Simulation summary

O2 adsorbed on Ru/Si-terminated CsCl-type RuSi(110) precovered with 13.4 O per nm², in-plane cell area 0.97 nm²; rev-vdW-DF2 (remark: this method missed its lab check on clean surfaces; the surface itself rearranges; the layer rearranges into a higher form than its reference, and a lower one may exist; an adsorbed state may be short-lived; it may split as it lands; the layer has a lower arrangement that the search missed; may include a further rebuilding of the surface); adsorbate binding energy (negative = attractive) -2.30 eV
few-layer WS2 (N = 3) in the AbA CaC AbA configuration, stacking written from the bottom layer up, anion sites capitalized, field D/ε0 applied normal to the layers, positive toward the top, no relaxation in the field; r2SCAN+rVV10 (remark: not checked against measurements); electronic polarizability per area α⊥/ε_0 (from the slope of the potential step versus applied field) 15.30 Å
cleavage of the SiCl3–F bond in gas-phase SiFCl3; ωB97M-V//ωB97X-D3(BJ) (remark: not checked against measurements); bond dissociation energy D_0 6.63 eV
R3m-phase InGaZnO4 doped on the Zn site at Ge/(Ge + Zn) = 11.1 at.% (1.4×10²¹ Ge atoms/cm³), Ga and Zn on separate crystal planes, periodically arranged neutral dopants, cell fixed to the undoped r2SCAN one, spin-orbit interaction omitted; LAK on r2SCAN geometries (remark: not checked against measurements); rigid-band Fermi level above the CBM of the pristine host at the same electron density 1.848 eV; D(EF) for rigid bands of the pure host at matched electron density 3.1e+21 per eV per cm³